Simulation summary

r2SCAN+rVV10//rev-vdW-DF2 predicts that MoOI* → MoI* + O* on the Mo/Si-terminated (110) surface of tetragonal MoSi2 (remark: the same calculation in rev-vdW-DF2 missed its lab check; the saddle has no imaginary mode on a rigid slab) has an Ea from the adsorbed reactant of 1.25 eV. r2SCAN+rVV10 predicts that wz-AlN:Li,Si with 2.08% Li and 4.17% Si as percentages of all cation sites (unstressed, one Al45Si2LiN48 SQS, +P to −P along the lowest unconstrained path located, 48 f.u. switched) (remark: not checked against measurements) has a barrier height for polarization switching of 87.8 meV per formula unit. RPBE ΔSCF on r2SCAN+rVV10 geometries predicts that a Hf atom (bonded to 4 N, and to O of the surface) of intact adsorbed Hf(NEt2)4 on Ru(0001) surface with a 1/4 ML p(2×2) oxygen adlayer in hcp hollow sites (coverage 0.57 × 10¹⁴ cm⁻²) (remark: its lab check passed, but had no case like this; its calibration, in a metal, may not carry over; less sure for a transition metal in a compound) has a Hf 4f7/2 BE (vs. EF, one-point calibration to experiment) of 15.15 eV. r²SCAN gives a near-interfacial V_Si center in a HfO2-on-Si(001) stack (1.6 Å into the Si from interface 2, the lower (001) face of Si against HfO2, at a site bonded to 4 Si, Fermi level at the VBM of Si, against Si) (remark: one site in one model; includes a wider rearrangement of the stack; not checked against measurements) a formation energy, charge state -2 of 3.78 eV. DD-PBE0 on HSE06 geometries predicts that Rh_Hf in m-hafnia (charge 0, spin 1/2, about C1 symmetry, nucleus: Hf with 7 O at 2.04 to 2.22 Å, 3.17 Å from the atom with the most spin) has a net spin within the atom's Voronoi cell of 0.001 electrons. r2SCAN on HSE06 geometries predicts that Mg_B in c-boron nitride (charge 0, spin 1/2, about C3v symmetry, nucleus: N with 4 B at 1.56 to 1.57 Å, 2.34 Å from the atom with the most spin, mean of 3 alike) (remark: in a test radical the isotropic part was over 25% off the all-electron value) has an isotropic hyperfine parameter A_iso of ¹⁴N of 5.74 MHz and a ¹⁴N anisotropic hyperfine constant b (A∥ = a + 2b) of 3.72 MHz. r2SCAN+rVV10//rev-vdW-DF2 gives the reaction Ni(CH2CHCH2)(Cp)* → Ni(CH2CHCH2)* + (Cp)* on Ni-terminated δ-Ni2Si(100) (axes b < a < c) precovered with 7.6 H per nm² (1.05 nm² surface supercell) (remark: the same calculation in rev-vdW-DF2 missed its lab check on clean surfaces' barriers; the layer rearranges into a higher form than its reference, and a lower one may exist; an adsorbate's ring lies on the surface, and has nearly left its metal) an Ea from the adsorbed reactant of 0.13 eV. r2SCAN+rVV10 on r2SCAN geometries gives an Mo atom inserted into amorphous TiSi2O6 (+2 charge state, average over supercells) (remark: not checked against measurements; a learned potential made the glass) a migration barrier over 10 Å from the lowest-energy site of 2.44 eV.